Calculated properties

With PBEsol, we obtain for tetragonal Au5Mn3 (P4/mmm) an electronic DOS in a window of about ±0.2 eV centered on the Fermi energy of 0.391 states/eV per atom, a degree of spin polarisation around EF of -19.86 % and a highest spin moment of any atom of 3.809 Bohr magnetons.